{"formula": "(11-20) trigonal Na2Nb2Se3S surface", "sg": "P3m1, no. 156", "case": "8.7 Å thick layer", "xc": "HSE", "theoretical E_g^dir [eV]": 1.271}
{"formula": "(100) orthorhombic BaSbO2Cl surface", "sg": "Cmcm, no. 63", "case": "5.8 Å thick layer", "xc": "HSE", "electron affinity χ [eV]": 3.34}
{"formula": "triclinic Zr4Ti3N7", "sg": "P-1, no. 2", "case": "neutral Ti_Zr center (site 1 of 2), 28-atom supercell, elemental reference states", "xc": "MS2", "remark": "doubtful: it includes the strain energy of another functional's geometry", "energy of formation [eV]": 0.29}
{"formula": "GaAlAs2", "sg": "P3m1", "case": "Zn substituting for Al (site 3 of 3), 1 in 9", "xc": "PBEsol+D3(BJ)", "theoretical max. energy gap near E_F [eV]": 0.700, "theoretical energy gap between occupied and unoccupied states [eV]": 0.000}
{"formula": "tetragonal NpOSe", "sg": "P4/nmm, no. 129", "case": "S_Se center, substitution level 1/8", "xc": "GGA-PBEsol", "substitutional energy [eV]": -0.23}
{"formula": "LaPtSbO6", "sg": "P312", "xc": "vdW-DF2", "remark": "doubtful", "electron band mass [m_0]": 3.35}
{"formula": "ZrS2", "sg": "R-3m", "case": "sheet, 4 layers", "xc": "vdW-DF3-opt1", "theoretical E_g^dir [eV]": 1.547}
{"formula": "(110) tetragonal MgAu2Bi surface", "sg": "P4/mmm, no. 123", "case": "12.1 Å thick layer", "xc": "HSE12s", "remark": "doubtful: it includes the strain energy of another functional's geometry", "E_surf [J m⁻²]": 0.55}